Calculated properties

Formula & System & Theory & Remark & Result \\
\hline
SiO$_2$/GaN (polar faces) & Ga atom (bonded to 3 N at 1.97 to 2.00 Å and 1 Ga at 2.66 Å; 1.8 Å from the defect's centre; 3.6 Å into the GaN from the interface at the Ga face (0001) of GaN) at an N vacancy (charge -1; 3.9 Å into the GaN from the interface at the Ga face (0001) of GaN) in a stack & HSE06 ΔSCF & atoms' shifts narrowly missed their lab check; one small model of the interface & Ga 2p CLS vs. the same atom with the defect absent -0.77 eV \\
monolayer boron phosphide on a polar monolayer of α-In2Se3-type Ga2S3 & 2×2 on √3×√3 cells, rotated by 30°, the polar layer strained to fit, as the polar layer's dipole switches from away from boron phosphide to toward it & rev-vdW-DF2 & not checked against measurements; rough, as the gap is nearly or fully closed & ΔE/A 1.07 meV/Å²; electrostatic potential step change, top minus bottom vacuum 2.419 V; change in the mean electrostatic potential at boron phosphide's atoms relative to the polar layer's 1.079 V \\